{"formula": "CuAu₅In₂", "sg": "#25", "case": "+2% equibiaxial strain in (010)", "xc": "MACE-MPA-0 (machine-learned potential)", "strain-induced change in total energy [meV/atom]": 2.875, "average in-plane normal stress (+ tensile, − compressive) [GPa]": 1.240}
{"formula": "In₂SnS", "sg": "#122", "case": "+4.5% equibiaxial strain in (001)", "xc": "r²SCAN", "strain-induced change in total energy [meV/atom]": 18.48, "average in-plane normal stress (+ tensile, − compressive) [GPa]": 2.045}